Formula	Space group	Functional	Largest instantaneous local moment along one axis by DMFT [μB]	Paramagnet's largest lasting local moment along one axis by DMFT [μB]	Gap of the paramagnet by DMFT [eV]
ZnNi9O10	P-1	PBEsol+DMFT at 600 K, paramagnetic	1.91	1.89	3.98